Simulation summary

tetragonal NaAgSe (space group P4/nmm) by r2SCAN+rVV10 -> directional harmonic mean hole mass ⟨1/m_h*⟩⁻¹ 0.255 m_e, G_Hill 20.13 GPa, VRH-averaged elastic modulus E 52.26 GPa, elastic constant C11 76.85 GPa, elastic constant C12 20.87 GPa